CuAl2Se3I [Cm]
functional: PBEsol
B0: 42 GPa

ScIBr [P21/m]
functional: rVV10
B0: 23 GPa

Sc8FeRu3Pd4 [I4/mmm]
functional: SevenNet-0 (machine-learned potential)
B0: 135 GPa

La8Zn [I4/mmm]
functional: PBEsol
B0: 30 GPa

ordered Sn0.25Ge0.75S0.25Te0.75 [Pm]
functional: SevenNet-l3i5 (machine-learned potential)
B0: 29 GPa

Sm3YRh4 [Im-3m]
functional: PET-OMat-S (machine-learned potential)
B0: 99 GPa

Zr2Ir2NiCuAl2 [P-4m2]
functional: PBEsol
B0: 187 GPa

TaMo5W3 [Imm2]
functional: EAM (force field)
B0: 280 GPa

MgYNiCu [F-43m]
functional: PBEsol
B0: 85 GPa

Zr4PdAu [P4/mmm]
functional: r2SCAN
B0: 129 GPa

SnPbSi8Ge8C2 [P1]
functional: r2SCAN
B0: 85 GPa

Ni9GeSb2 [P4/mmm]
functional: PBEsol
B0: 201 GPa

NiCuZnAl [F-43m]
functional: PET-OMat-S (machine-learned potential)
B0: 135 GPa

BaAu3In3 [Pmmn]
functional: r2SCAN
B0: 67 GPa

TiTa2Ru6Al3 [P-3m1]
functional: PET-OMat-S (machine-learned potential)
B0: 222 GPa

WIr2Al [P4/mmm]
functional: PET-MAD-S 1.6 (machine-learned potential)
B0: 236 GPa

Pb2TiSnO6 [P4/mmm]
functional: SevenNet-l3i5+D3(BJ) (machine-learned potential)
B0: 163 GPa

TiTaW4 [Cmmm]
functional: PBEsol
B0: 257 GPa

VIr2Te6 [C2/m]
functional: SevenNet-0 (machine-learned potential)
B0: 52 GPa

Ta2Ti3WMo10 [Pmmm]
functional: PBEsol
B0: 240 GPa

La2CoIr3 [R-3m]
functional: PBEsol
B0: 179 GPa

Ba2Pd4As2BiSb [Cmcm]
functional: PET-OMat-S (machine-learned potential)
B0: 66 GPa

Nb11Mo [Cmmm]
functional: PBEsol
B0: 188 GPa

Ni3CuAl2 [Cmmm]
functional: MACE-MPA-0 (machine-learned potential)
B0: 154 GPa